GLLB-SC run on SnClI (Pnma, orthorhombic) finished: CBM effective mass = 0.50 m0
rVV10 run on carbon ditelluride (Pbcn, orthorhombic), +2.4% (001) biaxial strain, out-of-plane dimension fixed (remark: doubtful) finished: CBM effective mass = 0.70 m0
PBEsol run on ordered Sc₀.₅Al₀.₂₅Ga₀.₂₅N (Pm, monoclinic), P = 20 GPa finished: CBM effective mass = 0.59 m0
r2SCAN run on ordered BaLaCuSe₁.₅S₁.₅ (Pm, monoclinic), biaxial ε∥ = +3%, (001) plane finished: CBM effective mass = 0.62 m0
vdW-DF-C09 run on ordered Cd₀.₅Mg₀.₃₇₅Zn₀.₁₂₅S₀.₂₅Te₀.₇₅ (Cm, monoclinic) finished: CBM effective mass = 0.12 m0
rev-vdW-DF2 run on cyclododecasulfur (sulfur) finished: CBM effective mass = 0.60 m0
LDA run on KTaO3 (Pm-3m), +2% biaxial strain in the (110) plane finished: CBM effective mass = 0.39 m0 [measured: unstrained KTaO3 (perovskite, Pm-3m): electron mass 0.8 m_e (density-of-states, Seebeck coefficient)]
LMBJ run on BaHfSb₂O₈ (P3̄m1, trigonal) finished: CBM effective mass = 0.56 m0
r2SCAN run on Pb₄CdSe₂Te₃ (I4mm, tetragonal) finished: CBM effective mass = 0.17 m0
TPSS run on KAsTi₂O₆ (Amm2, orthorhombic), P = 6 GPa (remark: doubtful) finished: CBM effective mass = 1.00 m0
r2SCAN run on CaIn₂SiO₆ (Cc, monoclinic), -3.6% (001) biaxial strain, out-of-plane dimension fixed finished: CBM effective mass = 0.37 m0
HSE06 run on Sc₃Ga₂Al₂N₇ (R3m, rhombohedral) finished: CBM effective mass = 0.44 m0
r2SCAN+rVV10 run on NiTa₂Cl₁₂ (P1̄, triclinic) (remark: doubtful) finished: CBM effective mass = 3.94 m0
rVV10 run on C₆H₈Cl₂N₂Pd (P2/c, monoclinic), biaxial ε∥ = +2%, (010) plane finished: CBM effective mass = 1.69 m0
vdW-DF3-opt2 run on antimony pentachloride (P2₁/c, monoclinic) finished: CBM effective mass = 0.86 m0
r2SCAN run on Al₇As₄Sb₃ (R3, rhombohedral), uniaxial strain ε = +0.8% along [0001] finished: CBM effective mass = 0.33 m0
PBEsol run on LiAg₂TaSe₄ (I4̄, tetragonal), uniaxial strain ε = -3% along [100] (remark: doubtful) finished: CBM effective mass = 0.75 m0
r2SCAN run on In2Si2O7 (C2/m), -4.5% biaxial strain in the (010) plane finished: CBM effective mass = 0.38 m0
MS2 run on monoclinic Ba₂BiTaO₆ finished: CBM effective mass = 0.49 m0
HSE06 run on SrCu₂O₂ (I4₁/amd, tetragonal), biaxial ε∥ = -1%, (100) plane finished: CBM effective mass = 0.35 m0
r2SCAN+D3(BJ) run on C₂P₂O₆S₂ (C2/c, monoclinic), P = 6 GPa (remark: doubtful: two programs disagree under rVV10) finished: CBM effective mass = 1.14 m0
PBEsol run on potassium tetratitanate (C2/m, monoclinic), P = 16 GPa (remark: doubtful) finished: CBM effective mass = 2.31 m0
vdW-DF2 run on chalcopyrite cadmium silicon arsenide (I4̄2d, tetragonal) finished: CBM effective mass = 0.04 m0
HSE06 run on ordered In₀.₅Al₀.₅Sb (P3m1, trigonal) finished: CBM effective mass = 0.12 m0
PBEsol run on delafossite LaCuO2 (R-3m), -1.5% biaxial strain in the (11-20) plane finished: CBM effective mass = 0.69 m0
LDA run on Ca₅P₈ (C2/m, monoclinic), biaxial ε∥ = +1%, (001) plane finished: CBM effective mass = 0.50 m0
r2SCAN+D3(BJ) run on nitrogen (P6₃/mmc, hexagonal) finished: CBM effective mass = 1.62 m0
PBEsol run on Pb₂LiCuS₂F₂ (P4̄m2, tetragonal) finished: CBM effective mass = 0.44 m0
optB88-vdW run on PbZn₃Se₂Te₂ (Pmm2, orthorhombic), using the CdZn₃Se₂Te₂ cell parameters finished: CBM effective mass = 0.25 m0
r2SCAN run on barium molybdate (I4₁/a, tetragonal), P = 16 GPa finished: CBM effective mass = 1.97 m0
PBEsol run on WTeO6 (P3) finished: CBM effective mass = 0.67 m0
r2SCAN run on yttrium orthoaluminate (Pnma, orthorhombic), biaxial ε∥ = +3%, (100) plane finished: CBM effective mass = 1.70 m0